Computed values

detailed balance with unit sticking on rev-vdW-DF2 run on BH₃ on Rh(100) (remark: this method missed its lab check on binding energies) finished: log10 of the rate constant for desorption in s⁻¹ at 200 °C = -15.1, log10 of the rate constant for desorption in s⁻¹ at 300 °C = -9.7, log10 of the rate constant for desorption in s⁻¹ at 400 °C = -5.9
detailed balance with unit sticking on rev-vdW-DF2 run on CpH adsorbed on Al/Cu-terminated η2-CuAl(001) (axes b < c < a) (remark: this method missed its lab check on binding energies) finished: log10 of the rate constant for desorption in s⁻¹ at 200 °C = 1.1, log10 of the rate constant for desorption in s⁻¹ at 300 °C = 4.0, log10 of the rate constant for desorption in s⁻¹ at 400 °C = 6.1